Computed values

When the dipolar dissociation (DD) channel e⁻ + InCl(NH₂)₂ → Cl⁻ + [In(NH₂)₂]⁺ + e⁻ (gas phase) is calculated with ωB97M-V//ωB97X-D3(BJ) (remark: not checked against measurements), the minimum energy thermochemically required for the reaction at 0 K is 7.14 eV.

We ran PBE0-D3(BJ)//ωB97X-D3(BJ) on the gas-phase ion-pair formation e⁻ + SeHCl → SeH⁺ + Cl⁻ + e⁻ (remark: not checked against measurements) and found that its minimum energy thermochemically required for the reaction at 0 K is 8.81 eV.

We ran PBE0-D3(BJ)//ωB97X-D3(BJ) on the gas-phase ion-pair formation e⁻ + GeCl3(NC4H8) → GeCl2(NC4H8)⁺ + Cl⁻ + e⁻ (ligand: pyrrolidino) (remark: not checked against measurements) and found that its minimum energy thermochemically required for the reaction at 0 K is 7.43 eV.

We ran r2SCAN-D4//ωB97X-D3(BJ) on the gas-phase EI fragmentation pathway MoOBr₄ + e⁻ → MoBr₄ + O⁺ + 2e⁻ (remark: not checked against measurements) and found that its minimum energy thermochemically required for the reaction at 0 K is 18.56 eV.

When the gas-phase dissociative electron attachment e⁻ + Si(O)HMe → Si(O)Me⁻ + H is calculated with CCSD(T)//ωB97X-D3(BJ) (remark: not checked against measurements), the minimum energy thermochemically required for the reaction at 0 K is 1.65 eV.

When the gas-phase dissociative ionization e⁻ + dmbd → CH3C(CH2)CCH2 + CH3⁺ + 2 e⁻ (parent molecule: 2,3-dimethyl-1,3-butadiene) is calculated with r2SCAN-D4//ωB97X-D3(BJ), the minimum energy thermochemically required for the reaction at 0 K is 13.57 eV.

We ran B2GP-PLYP-D3(BJ)//ωB97X-D3(BJ) on e + Ni(PH₃) → PH₃+ + Ni- + e (ion-pair production, gas phase) (remark: not checked against measurements; the double hybrid and the other functionals disagree) and found that its minimum energy thermochemically required for the reaction at 0 K is 10.72 eV.

When the gas-phase dissociative ionization e⁻ + ZnCl(NMe2) → Zn(NMe2) + Cl⁺ + 2 e⁻ is calculated with PBE0-D3(BJ)//ωB97X-D3(BJ) (remark: not checked against measurements), the minimum energy thermochemically required for the reaction at 0 K is 17.50 eV.